Y4RuIr2 [R-3m, #166], neutral yttrium antisite on the ruthenium site, pure-element reservoirs, 28-atom supercell | DFT-HSE06 (remark: doubtful: it includes the strain energy of another functional's geometry) | E_f 2.08 eV
CrGa2S4 [P-3m1, #164], two-dimensional (2D) nanosheet, layer count 1 | r2SCAN+rVV10 | magnetic moment per atom 0.55 μ_B/atom
HfZrAg [I4mm, #107], (110)-oriented surface, 4.5-Å-thick slab | DFT-PBEsol | electronic density of states near the Fermi level (within about 0.2 eV) 1.478 states/eV per atom
Zn6STe5 [Pm], neutral Te vacancy (site 2 of 5), 24-atom cell, from the pure elements | MACE-MPA-0+D3(BJ) (machine-learned potential) | E_f 3.12 eV
HfTi3C2N2 [P4mm, #99], (110)-oriented surface, 6.5-Å-thick slab | DFT-r2SCAN | workfunction 3.25 eV
Hf5In2, (100)-oriented slab, film thickness ~13 Å, {211}-oriented with respect to the parent cubic axes, Nb in place of the outermost Hf | DFT-r2SCAN | workfunction 3.88 eV
HfAuIn [P-6m2, #187], copper atom occupying a gold lattice site, 1 out of 12 | DFT-HSE06 (remark: doubtful: it includes the strain energy of another functional's geometry) | substitutional energy 0.49 eV
Mn2ZnC [R-3m, #166], (11-20)-oriented surface, 5.6-Å-thick slab | DFT-r2SCAN | magnetic moment per atom 1.52 μ_B/atom
MnRhAs [P6_3mc, #186], (11-20)-oriented surface, 8.1-Å-thick slab | DFT-r2SCAN | workfunction 4.67 eV
Hf3Zr2SSe9 [P3m1, #156], neutral zirconium antisite on the hafnium site (site 1 of 3), pure-element reservoirs, 45-atom supercell | optB88-vdW (remark: doubtful: it includes the strain energy of another functional's geometry) | E_f -0.03 eV
Mg4Bi3 [I-43d] | MGGAC | electronic density of states near the Fermi level (within about 0.4 eV) 0.502 states/eV per atom
Mo3S2Se4 [Cm, #8] | DFT-r2SCAN | reciprocal of the direction-averaged inverse hole effective mass 0.839 m₀